Calculated properties

bare W(110) versus methylated amorphous SiO2 (a model of SiOCH), with 2.8 Si-CH3 and 1.4 OH per nm², initial uptake of tetrakis(dimethylamido)hafnium after the inhibitor acetic acid (100 Pa; a layer with a one-molecule gap in each cell wherever it stays, which leaves SiOCH with none), precursor at 10 Pa by transition-state theory on r²SCAN+rVV10 (no better than guessing on published processes) (remark: this method missed its lab check on sticking probabilities; first steps on ideal surfaces, not a film's selectivity; one patch of a glass that a learned potential made; the slab may have a lower form; this approach missed its lab check on selectivity; uptake on SiOCH may be too high; uptake on W(110) is rough) → log10 of the uptake rate ratio of W(110) to SiOCH at 150 °C -29.3, log10 of the uptake rate ratio of W(110) to SiOCH at 250 °C -25.8, log10 of the uptake rate ratio of W(110) to SiOCH at 350 °C -23.3